DFT results

Formula & System & Theory & Bond length Ge-Br [Å] \\
\hline
gaseous germanium tetrabromide (GeBr4) & Ge atom (bonded to 4 Br), free gas-phase molecule & r²SCAN+rVV10 & 2.28 \\